Q: What does HSE06 ΔSCF give for an added Se atom (bonded to 2 Si at 2.29 Å and 1 Al at 2.38 Å; 1.4 Å into the amorphous Si3N4 from the interface at the metal face (0001) of Al0.25Ga0.75N) at an N dangling bond (backed by two Si and one Al) with Se in place of the N (charge +1; spin moment 1 μB; 1.4 Å into the amorphous Si3N4 from the interface at the metal face (0001) of Al0.25Ga0.75N) in a stack of Si3N4 on the polar faces of Al0.25Ga0.75N (remark: atoms' shifts narrowly missed their lab check; one small model of the interface; the mean of any spin-split line; its carriers may lie in a trap of the stack's own)?
A: The Se 3d binding-energy shift from gaseous H₂Se, with the solid referenced to the VBM of Al₀.₂₅Ga₀.₇₅N and the gas to the vacuum level is -9.60 eV.